Simulation summary

Calculations on F at the (114)[1-10] Σ9 STGB of fcc Cu (0.92 solute atoms per nm²) with DFT-PBEsol (remark: the same calculation in r2SCAN missed its lab check; a lower structure may exist) yield a minimum segregation energy over all sites, relative to the most stable bulk Cu site (negative if bound) of -0.46 eV.